At the HSE06-D3(BJ)//r2SCAN+rVV10 level, the reaction Hf* + 4 Cl* + CH4(g) → Hf vacancy + HfCl3(CH3)(g) + HCl(g) at a top Hf atom (originally bonded to 4 O and 3 Cl) on chlorinated monoclinic HfO2(-111), with 9.2 Cl per nm² (1.31 nm² cell) (remark: r2SCAN+rVV10 missed its lab check on which materials etch; includes the strain of a crowded layer; may include a rearrangement of the surface) shows an energy of the overall reaction per atom removed of 3.91 eV.
According to r2SCAN+rVV10, the reaction Zn* + 2 F* + Al(CH3)3(g) → Zn vacancy + ZnF(CH3)(g) + AlF(CH3)2(g) at a top Zn atom (originally bonded to 4 F and 1 O) on fluorinated wurtzite ZnO(10-10), with 11.9 F per nm² (1.34 nm² cell) (remark: this method missed its lab check on which materials etch; the surface is metastable, as it has a lower form) has an energy of the overall reaction per atom removed of 1.21 eV.